First-principles data

## hydrogen at the Σ11 [1-10](113) symmetrical tilt grain boundary in body-centered cubic molybdenum, 1.01 at/nm² of solute
r2SCAN meta-GGA results
remark: this method missed its lab check
segregation energy at the most favorable segregation site, referenced to the lowest-energy bulk Mo site (negative means segregation is favorable): -0.93 eV